According to HSE06 on r2SCAN geometries, an O atom (bonded to 1 In and 2 Ga; 3.47 Å from the defect) at interstitial H (charge -1; as H on metal; nearest metals Zn at 1.7 Å, Zn at 1.7 Å, Ga at 2.8 Å, Zn at 3.4 Å and Ga at 3.5 Å) in InGaZnO4 in the amorphous state (remark: such values missed their lab check; a learned potential made the glass; usually not the lowest form at this charge; includes a lasting rearrangement of the glass) has a ¹⁷O quadrupolar coupling constant C_Q of 5.39 MHz.